mBEEF gives Hg6SeSTe4 (Cm) an energy of mixing from Hg3SeTe2 and Hg3STe2 in the Cm structure of 0.480 meV/atom.